DFT results

Formula, Space group, System, Theory, Remark, Result
4H-carborundum, -, "B_Si-Mg_Si pair, 4H polytype, charge +1, spin 1, on the quasi-cubic site of Si and the quasi-cubic site of Si, about C1 symmetry, nucleus: Si with 4 C at 1.87 to 1.90 Å, 1.87 Å from the atom with the most spin", hybrid DFT (HSE06), -, net spin on the atom (in its Voronoi cell) 0.008 electrons; net s spin on the atom (in its PAW sphere) -0.002 electrons; net p spin on the atom (in its PAW sphere) -0.004 electrons; net d spin on the atom (in its PAW sphere) 0.010 electrons
hafnium(IV) oxide, No. 29, "Ta_Hf-Y_Hf pair, charge -1, spin 1/2, about C1 symmetry, nucleus: Hf with 7 O at 2.04 to 2.23 Å, 3.45 Å from the atom with the most spin", hybrid DFT (HSE06), the electron may be partly the host's own, net spin on the atom (in its Voronoi cell) 0.005 electrons; net d spin on the atom (in its PAW sphere) 0.005 electrons
diamond cubic Si, Fd-3m, "S on Si's site next to Sb on Si's site, charge 0, spin 1/2, about C3v symmetry, nucleus: Si with 1 S at 2.31 Å and 3 Si at 2.33 to 2.35 Å, with the most spin, mean of 3 alike", PBEsol on HSE06 geometries, the cell is far too small for this state, net spin on the atom (in its Voronoi cell) 0.069 electrons